Calculated properties

compound  symmetry  case  theory  remark  result
diamond cubic Si  Fd-3m  Zn on Si's site next to interstitial Cu, in its lowest form at each charge  r2SCAN  -  relaxation volume in charge state 0 6.6 Å³; minimum dE_f/dε over defect orientations for biaxial tensile strain in the (001) plane, charge state 0 -76 meV/%; largest (most positive or least negative) strain derivative of the formation energy among defect orientations, (001) biaxial tension, q = 0 -38 meV/%; dE_f/dε for uniaxial stress ∥ [110] (ε > 0 in tension, q = 0, min. over orientations) -52 meV/%; rate of change of the formation energy with uniaxial-stress tensile strain along [110], q = 0, highest value over orientations 16 meV/%
H-covered Si(001)-2×1  -  reaction Ge (second layer) + Si (top layer) → Ge (top layer) + Si (second layer) (direct exchange between the top two layers; the two bonded atoms swap places directly, with no adatom or vacancy to help), 2.36 nm² cell  RPBE//r2SCAN+rVV10  not checked against measurements; a bare dimer is flat rather than buckled in some state; a higher saddle may lie on the way  reaction barrier 3.43 eV; reverse barrier height Eb,rev 3.34 eV